First-principles data

r2SCAN predicts that Ru11Rh (space group Amm2) has a distance from rhodium to the furthest atom in its first coordination sphere of 2.731 angstrom.
PBEsol gives AlPtRhFe (space group Pmmm, orthorhombic) (at 3 GPa) a distance from rhodium to the furthest atom in its first coordination sphere of 2.813 angstrom and a volumetric change of -1.350 %.